Simulation summary

Formula, Case, Theory, Remark, Result
OH-terminated amorphous SiO2 (4.1 OH nm⁻²), "C atom (in a molecule with no bond to the surface; bonded to 3 H and Si; one of 6 alike) of intact adsorbed SiMe3(NHSiMe3), at a coverage of 0.69/nm²", r2SCAN ΔSCF on r2SCAN+rVV10 geometries, "not checked against measurements; one small patch, and a learned potential made the glass; the surface is metastable, as it has a lower form", core-level C 1s binding-energy shift (relative to C bonded to 3 H and Si in gaseous SiMe3(NHSiMe3)) -0.29 eV; initial-state part of the C 1s shift (relative to C bonded to 3 H and Si in gaseous SiMe3(NHSiMe3)) 0.26 eV; final-state (screening) part of the C 1s shift (relative to C bonded to 3 H and Si in gaseous SiMe3(NHSiMe3)) -0.55 eV
"Si(NH2)3-NHSi(NH2)3 + H3O⁺ acid hydrolysis reaction in water (Si–N cleavage, silicon nitride cluster model)", "3 added explicit waters, c(etchant) = 1 mol/L, associative path instead of the lowest path located", PBE0-D3(BJ)/SMD//B3LYP-D4, this method missed its lab check; ωB97M-V's Si-N barriers are far below those from measured etch rates, Gibbs energy of activation at 25 °C taken as the largest increase from the reactants or any preceding minimum 56.9 kJ/mol
"amorphous mixed oxide of indium, gallium and zinc in the atomic proportions 2:1:2", "Ga atom (bonded to 4 O at 1.83 to 1.92 Å), melt-quench model no. 3, without defects", DFT-r2SCAN, "such values missed their lab check; a learned potential made the glass; the sign means little, as η is near 1", ⁷¹Ga NMR quadrupolar coupling parameter C_Q 15.5 MHz; EFG asymmetry parameter η 0.97
zircon-type hafnium(IV) silicate, "vacancy–H complex (Vac_Hf–H_i), q = -3", DFT-r2SCAN, -, "Bader charge of one Si atom 2.8 Å from the defect center 3.19 e; Bader charge of one Si atom 3.0 Å from the defect center 3.19 e; Bader charge of one O atom 3.1 Å from the defect center -1.46 e; Bader charge of one Hf atom 3.2 Å from the defect center 2.72 e; Bader charge of one Si atom 3.3 Å from the defect center 3.19 e; O Bader charge (mean of 2 atoms, 3.6 Å from defect centre) -1.49 e"
gaseous Rh(HCOO)Cl2, -, PW6B95-D3(BJ)//ωB97X-D3(BJ), -, E(singlet) − E(triplet) 19.9 kJ/mol
surface reaction H2* + O* → OH* + H* on the Si-terminated tetragonal MoSi2(112) surface, -, harmonic transition-state theory on RPBE//rev-vdW-DF2, the surface itself rearranges, "base-10 logarithm of the per-site forward rate constant in s⁻¹ at 200 °C and unit coverages 1.1; base-10 logarithm of the per-site forward rate constant in s⁻¹ at 300 °C and unit coverages 2.5; base-10 logarithm of the per-site forward rate constant in s⁻¹ at 400 °C and unit coverages 3.5; log10 of the site-normalized backward rate constant in s⁻¹ at unit coverages, 300 °C -3.8"
Al3Sc(111)/Ti(0001) coincidence interface containing interstitial oxygen, "A = 0.87 nm² per solute, coincidence lattice of 1:4 surface meshes, azimuthal rotation 0°, Ti strained by -1.6% and -1.6%", RPBE, "the same calculation in r2SCAN missed its lab check; an idealized interface, with no sites tried inside the Ti; the conductor would break within itself first", "Δ(2γ_int) per solute atom in the Rice-Wang model, solute on the Ti fracture surface (negative = embrittling) -1.53 eV"
gas-phase dissociative electron attachment e⁻ + AsMe2(iPr) → AsMe2⁻ + iPr, -, CCSD(T)//ωB97X-D3(BJ), not checked against measurements, thermochemical threshold Eth(0 K) 1.89 eV